1. TiNb2Ge (space group Cmcm): r2SCAN shear modulus 60.2 GPa, Young's modulus 160 GPa, Poisson ratio 0.33, density 7.36 g/cm³, hydrostatic bulk modulus 155 GPa, universal anisotropy index 0.87